Sn2NbVB4O6N4 (P312, no. 149) by DFT (r2SCAN) → largest atomic moment 1.35 μB, magnetisation 0.00 T, lead of parallel spins over the best other order -7 meV per magnetic atom
(120)-oriented ErScNi surface (Pmc2_1, no. 26), NSP calculation by DFT (r2SCAN) → surface energy 1.3 J/m²
KLiCuPO4 (P32) by hybrid DFT (HSE06) → volume 13 Å³ per atom
Hf5Ru8In5 (Cmmm) by DFT (r2SCAN) → density 12.12 g/cm³, cohesive energy 5.75 eV/atom, states at Fermi level 0.231 per eV per atom
KMnSe2 (I-4m2, no. 119) by DFT (r2SCAN) → net magnetic moment 1.0 μB per atom
(311)-oriented Sr2CoTaO6 surface (Fm-3m, no. 225), NSP calculation by DFT (r2SCAN) → surface energy 1.6 J/m²
Re2B3 (P6_3/mmc, no. 194) by DFT (r2SCAN) → net magnetic moment 0.0 μB per atom
Cs3LiGe4O10 (P-42_1m, no. 113) by hybrid DFT (HSE06) → calculated least direct gap 4.66 eV, calculated band gap with spin-orbit coupling 4.63 eV, density 3.93 g/cm³, energy above competing phases 15 meV/atom
Pd4InAl (Pmn21), (120) surface by RPBE (remark: on (120), C next to Pd, O to Al and Pd) → barrier to splitting gaseous CO2 in RPBE 0.80 eV, transition-state energy for splitting CO2 in RPBE 0.80 eV
Ni6Cu3Ga2Si (Immm, no. 71) by DFT (r2SCAN) → bulk modulus 197 GPa
permingeatite (Cu3SbSe4) by r2SCAN+rVV10 → density 5.85 g/cm³, energy above competing phases 2 meV/atom, cohesive energy 3.47 eV/atom, states at Fermi level 0.23 per eV per atom [experimental value: density 6 g/cm³ (298 K, pycnometric)]
Sr3Al10Si2 (C2/m), (22-1) surface by DFT (r2SCAN) → work function 3.8 eV